First-principles data

According to PET-MAD-S 1.6 (machine-learned potential), a neutral Al vacancy in Pt7Al (Fm-3m) (32-atom cell, Al-rich) has a formation energy of 2.8 eV.
According to r2SCAN meta-GGA, a neutral Se vacancy (next to 3 Zr) in LiZrMn2Se6 (P-3m1) (30-atom cell, from the pure elements) (remark: doubtful: it includes the strain energy of another functional's geometry) has a formation energy of 3.1 eV.